Computed values

With optB88-vdW, we obtain for a 2D form of SnO (space group No. 31) (1 layer) a valence band maximum below the vacuum level of 5.51 eV. As measured, SnO (P4/nmm) has an ionisation energy of 4.65 eV (film, p-type, measured in air, photoelectron spectroscopy in air).
With PBE, we obtain for a (101̄0) thin film of TaNb₂N₃ (about 7 Å thick ({11-20} on the underlying hexagonal axes), with C for the outermost N) a density of states within about 0.2 eV of the Fermi energy of 0.593 states/eV per atom.
With r2SCAN, we obtain for the antifluorite Mg₂Ge(1 1 1) surface (space group No. 225) (14.7 Å film) a surface energy of 0.66 J/m2.
Calculations on the (0001) surface of hexagonal WSi2 (space group P6222) (4.4 Å film) with PET-MAD-S 1.6+D3(BJ) (machine-learned potential) yield a surface energy of 2.54 J/m2.
Calculations on a neutral Nb vacancy (VNb) (site 1 of 2) in ZrNb₃C₄ (space group No. 166) (32-atom cell) with PBEsol yield a density of states within about 0.4 eV of the Fermi energy of 0.305 states/eV per atom.
With PBEsol, we obtain for In₂Ga₂AlAs₅ (space group No. 8) a density ρ of 5.160 g cm⁻³, a mean nearest-neighbour (NN) spacing of 2.486 Å, a cell parameter a of 13.67 Å, a length of lattice vector b of 4.122 Å, a lattice constant c of 10.11 Å and a conventional unit cell angle β of 119.4 deg.
With r²SCAN+D4, we obtain for the CuAu-type NaBi(1 1 0) surface (14.4 Å film) a workfunction of 3.07 eV.
With MACE-MPA-0+D3(BJ) (machine-learned potential), we obtain for an Au-on-Mg substitution (AuMg) in MgAl₂SiO₆ (space group No. 164) (1 in 4) a ΔE_sub of 7.84 eV.